Calculated properties

r²SCAN predicts that a neutral Au interstitial in Hf4AuS8 (space group I-4m2) (26-atom cell) has a mean density of states in a window of roughly ±0.4 eV centred on EF of 0.325 states/eV per atom.
optB88-vdW gives a zirconium atom occupying an yttrium lattice site in YPtSi (space group Pnma) (substituted fraction x = 1/8) a mean density of states in a window of roughly ±0.4 eV centred on EF of 0.411 states/eV per atom.
GGA-PBEsol gives Cd substituting for In in MgLaAgIn (space group F-43m) (1 in 8) a mean density of states in a window of roughly ±0.4 eV centred on EF of 0.418 states/eV per atom.
r²SCAN gives a lithium atom occupying a platinum lattice site (next to 11 Pt and 1 Ti) in TiPt8 (space group I4/mmm) (dopant: Li, 4.17%) a mean density of states in a window of roughly ±0.4 eV centred on EF of 0.706 states/eV per atom.
r2SCAN+D3(BJ)-ATM predicts that Au2Ag (space group Cmcm) has a mean density of states in a window of roughly ±0.4 eV centred on EF of 0.259 states/eV per atom.
r²SCAN gives Zr2CuP (space group Amm2) a mean density of states in a window of roughly ±0.4 eV centred on EF of 0.575 states/eV per atom.
GGA-PBEsol gives Sn substituting for Si in Y4SiAsS2 (space group P2/m) (1 in 4) a mean density of states in a window of roughly ±0.4 eV centred on EF of 0.258 states/eV per atom.
HSE predicts that LaAu9Bi2 (space group C2/m) has a mean density of states in a window of roughly ±0.4 eV centred on EF of 0.364 states/eV per atom.
optPBE-vdW gives La4RhPtTe2 (space group P2/m) a mean density of states in a window of roughly ±0.4 eV centred on EF of 0.631 states/eV per atom.
GGA-PBEsol predicts that a germanium atom occupying an indium lattice site in Mg2AuIn (space group P4/mmm) (substituted fraction x = 1/8) has a mean density of states in a window of roughly ±0.4 eV centred on EF of 0.327 states/eV per atom.
r²SCAN gives neutral chromium on the copper site in Zr2CrIr2CuAl2 (space group P-4m2) (32-atom host supercell) a mean density of states in a window of roughly ±0.4 eV centred on EF of 0.316 states/eV per atom, a spin polarization P close to the Fermi level of 55.19 %, a total spin moment per cell of 16.98 Bohr magnetons and a largest local magnetic moment (spin contribution) of 3.485 Bohr magnetons.
GGA-PBEsol predicts that a phosphorus atom occupying an antimony lattice site (6-fold site) in super-Cmcm InSb (substituted fraction x = 1/12) has a mean density of states in a window of roughly ±0.4 eV centred on EF of 0.359 states/eV per atom.
GGA-PBEsol gives Y5Pd4In (space group P4/mmm) a mean density of states in a window of roughly ±0.4 eV centred on EF of 0.673 states/eV per atom.
HSEsol predicts that a neutral C interstitial in Hf3C2Sb (space group P63/mmc) (36-atom cell) has a mean density of states in a window of roughly ±0.4 eV centred on EF of 0.259 states/eV per atom.
r²SCAN predicts that neutral palladium on the molybdenum site in MoPd4 (space group R-3m) (35-atom host supercell) has a mean density of states in a window of roughly ±0.4 eV centred on EF of 1.070 states/eV per atom.
BLYP predicts that neutral hydrogen at an interstitial site in BaPdSbO6 (space group P312) (27-atom host supercell) has a mean density of states in a window of roughly ±0.4 eV centred on EF of 0.564 states/eV per atom.